Hg2Be4Se3Te3 (P3m1) | rSCAN (remark: doubtful: it includes the strain energy of another functional's geometry) | ΔHf: -0.43 eV atom⁻¹